Crystal; System; Method; Remark; Harmonic O-H stretch wavenumber [cm-1]; O-H bond length [Å]; Bader charge of H [e]
interstitial H in amorphous In-Sn-Zn oxide (In:Sn:Zn = 1:1:1); charge -1, as a hydroxyl whose O is bonded to Zn at 2.14 Å, Sn at 2.19 Å, In at 2.24 Å, with the next O 2.44 Å from H; r2SCAN; "a learned potential made the glass; this method's wavenumbers just missed their lab check"; 3682; 0.969; 0.58
H interstitial in an amorphous In-Si mixed oxide (In:Si = 14:1 by moles of metal); charge state -1, H forms a hydroxyl on an O with three In neighbours (2.18, 2.25, 2.26 Å), nearest other O 1.62 Å from H; r2SCAN; "a learned potential made the glass; this method's wavenumbers just missed their lab check"; 3089; 0.997; 0.62
H interstitial in an amorphous In-Mg mixed oxide (In:Mg = 5:1 by moles of metal); charge state -1, H forms a hydroxyl on an O with three In neighbours (2.21, 2.29, 2.50 Å), nearest other O 2.2 Å from H; r2SCAN; "a learned potential made the glass; this method's wavenumbers just missed their lab check"; 3662; 0.969; 0.56
H at an interstitial site in amorphous In-Ga-Sn oxide (In:Ga:Sn = 1:1:1 at. ratio); +1 charge state, hydroxyl O coordinated to Ga (2.01 Å), Sn (2.19 Å) and In (2.47 Å), H 1.88 Å from its second-nearest O; r2SCAN; "a learned potential made the glass; this method's wavenumbers just missed their lab check"; 3398; 0.983; 0.61
H interstitial in an amorphous In-W mixed oxide (In:W = 5:1 by moles of metal); charge state +1, H forms a hydroxyl on an O with three In neighbours (2.18, 2.25, 2.31 Å), nearest other O 1.59 Å from H; r2SCAN; "a learned potential made the glass; this method's wavenumbers just missed their lab check"; 2860; 1.008; 0.63
H at an interstitial site in amorphous In-Sn-Zn oxide (In:Sn:Zn = 4:1:1 at. ratio); +1 charge state, hydroxyl O coordinated to Zn (2.03 Å), In (2.18 Å) and Sn (2.23 Å), H 1.75 Å from its second-nearest O; r2SCAN; "a learned potential made the glass; this method's wavenumbers just missed their lab check"; 3198; 0.992; 0.64